## TiIn$_{3}$ in No. 139
PET-MAD-S 1.6 (machine-learned potential) results
heat of formation: -0.1 eV atom⁻¹

## Ag$_{2}$ScInS$_{4}$ in No. 82
r2SCAN+rVV10 results
heat of formation: -1.0 eV atom⁻¹

## MnNi5 in Cmmm
r²SCAN results
heat of formation: -0.1 eV atom⁻¹

## AuPd$_{3}$ in No. 25
HSE06 results
remark: doubtful: it includes the strain energy of another functional's geometry
heat of formation: 0.0 eV atom⁻¹

## CaCrOS in No. 36
PBEsol results
heat of formation: -1.7 eV atom⁻¹

## Al$_{3}$BPAsSb$_{2}$ in No. 38
r²SCAN results
heat of formation: -0.1 eV atom⁻¹

## CdPd5As in P4/mmm
SCAN results
remark: doubtful: it includes the strain energy of another functional's geometry
heat of formation: -0.4 eV atom⁻¹

## KCl$_{2}$ in No. 139
PBEsol results
heat of formation: -1.4 eV atom⁻¹

## MgLa3O in Pm-3m
PBEsol results
heat of formation: -1.2 eV atom⁻¹

## WTa$_{2}$Pt in No. 123
PBEsol results
heat of formation: -0.3 eV atom⁻¹

## FrBa$_{2}$F$_{5}$ in No. 139
PBEsol+SOC results
remark: doubtful: it includes the strain energy of another functional's geometry
heat of formation: -3.4 eV atom⁻¹

## CuSn$_{2}$ in No. 225
vdW-DF-cx results
heat of formation: 0.0 eV atom⁻¹

## yttrium disilicide (YSi$_{2}$) in No. 139
HSE06 results
heat of formation: -0.3 eV atom⁻¹

## Al$_{4}$NP$_{2}$As in No. 8
MACE-MPA-0 (machine-learned potential) results
heat of formation: -0.6 eV atom⁻¹

## ordered ZrS$_{0.25}$Te$_{1.75}$ in No. 156
BEEF-vdW results
heat of formation: -0.8 eV atom⁻¹

## RbLaTl2Br6 in R3
AM05 results
remark: doubtful: it includes the strain energy of another functional's geometry
heat of formation: -1.5 eV atom⁻¹